{"compound": "one Zn atom on free-standing pristine monolayer 1T-PtSe2", "method": "rev-vdW-DF2 on r²SCAN+rVV10 geometries", "remark": "not checked against measurements; a trap on the path costs more to leave", "cross-layer diffusion barrier starting at the landing site [eV]": 1.71}
{"compound": "half-Heusler MgPdSb", "system": "relaxed using the r2SCAN functional", "method": "LAK + Boltzmann transport with a constant relaxation time", "remark": "the same calculation in r2SCAN missed its lab check on Hall coefficients for a constant mean free path", "295 K ordinary Hall coeff. (low field, − for electrons, + for holes) [×10⁻¹⁰ m³/C]": 1.76}
{"compound": "YPdTl", "space_group": "P-62m", "system": "r2SCAN structure", "method": "HSE06", "product of bulk resistivity and electron mean free path for current along a, with constant mean free path [×10⁻¹⁶ Ω m²]": 35.1, "c-axis ρ₀λ figure of merit in the constant-mean-free-path approximation [×10⁻¹⁶ Ω m²]": 10.6, "resistivity times electron mean free path (same λ for all states, from the directional mean of the conductivity) [×10⁻¹⁶ Ω m²]": 19.8}
{"compound": "SiHOC(CF3)(CHC(CF3)(O))* → SiOC(CF3)(CHC(CF3)(O))* + H* on Rh(111)", "method": "r²SCAN+rVV10//rev-vdW-DF2", "remark": "not checked against measurements; the slab's lower magnetic state isn't used", "reaction energy for separately adsorbed reactants and products [eV]": -0.25}
{"compound": "gas-phase reaction WO2I⁻ → WO2 + I⁻", "method": "ωB97M-V//ωB97X-D3(BJ)", "remark": "not checked against measurements; spin-contaminated", "reaction energy for dissociation at 0 K [eV]": 3.07}
{"compound": "dried amorphous SiO2, with strained, exposed Si and 1.4 free OH per nm²", "system": "Al atom (in C4H10Al; bonded to 2 C, and to O of the surface) of reacted AlEt3 (split into C4H10Al (on O) and C2H5 (on Si)), coverage 0.69 per nm²", "method": "r²SCAN ΔSCF on r²SCAN+rVV10 geometries", "remark": "not checked against measurements; one small patch, and a learned potential made the glass; the surface is metastable, as it has a lower form; other products may be lower", "shift in Al 2p3/2 binding energy from that of Al bonded to 3 C in triethylaluminium vapour [eV]": 0.48, "initial-state part of the Al 2p3/2 shift (relative to Al bonded to 3 C in gaseous AlEt3) [eV]": 1.01, "final-state (screening) part of the Al 2p3/2 shift (relative to Al bonded to 3 C in gaseous AlEt3) [eV]": -0.53}
{"compound": "a-Ga2O3", "system": "O atom (bonded to 3 Ga; 2.69 Å from the defect) at interstitial H (charge -1; as a hydroxyl; nearest metals Ga at 2.3 Å, Ga at 2.5 Å, Ga at 2.6 Å, Ga at 2.9 Å and Ga at 3.2 Å)", "method": "r2SCAN", "remark": "such values missed their lab check; a learned potential made the glass; metals trap two of the electrons, and in HSE06 such forms are almost never as stable as charge +1; includes a lasting rearrangement of the glass", "C_Q(¹⁷O) [MHz]": 5.76, "quadrupole asymmetry parameter η": 0.41}
{"compound": "amorphous oxide with a metal composition of In:Ga:Zn = 2:2:1", "system": "In atom (bonded to 6 O; 3.49 Å from the defect) at interstitial H (charge -1; as H on metal; nearest metals Ga at 1.6 Å, In at 1.9 Å, Ga at 2.7 Å, Zn at 3.1 Å and Ga at 3.2 Å)", "method": "r2SCAN", "remark": "not checked against measurements; a learned potential made the glass; usually not the lowest form at this charge; without the cell's charged background, about 0.2 eV higher per unit of positive charge; with the core hole its sign may differ", "initial-state ΔBE(In 1s) vs. the In mean in the defect-free film [eV]": 0.13, "change in the atom's initial-state In 1s binding energy on introducing the defect [eV]": -0.06}